Formula, Symmetry, Method, Mean atomic volume [Å^3/atom]
K2SnAsO, P21/m, r2SCAN+rVV10, 25.4
AlAu2Hf3, "Fd-3m, No. 227", r2SCAN, 19.1